Computed values

| Compound | Symmetry | Case | Method | E_form [eV atom⁻¹] |
|---|---|---|---|---|
| Mg2Ge2C2SeS | Fmm2 | - | PET-MAD-S 1.6 (machine-learned potential) | -0.09 |
| Mg2GeO2Se2 | Cm | - | SevenNet-l3i5 (machine-learned potential) | -1.41 |
| Zn₂PBr | P3m1 | nanosheet, 1 layer | SevenNet-l3i5+D3(BJ) (machine-learned potential) | -0.36 |
| Li₂BiAsO₆ | R3 | - | LDA | -1.69 |